DFT results

[HSE06] monoclinic hafnium oxide in #14, Hf-site Ru (Ru_Hf), charge -3, spin 1/2, about C1 symmetry, nucleus: O with 2 Hf at 1.93 to 1.94 Å, 3.13 Å from the atom with the most spin (remark: this charge is never the stable one): Fermi contact hyperfine coupling a_iso of ¹⁷O = -2.63 MHz, ¹⁷O anisotropic hfi parameter (A∥ − a)/2 = -0.90 MHz, e²qQ/h for ¹⁷O = 1.33 MHz, EFG asymmetry parameter η = 0.56, N↑ − N↓ in the atom's Voronoi cell = 0.006 electrons, atomic p spin population ρ_p (PAW sphere) = 0.003 electrons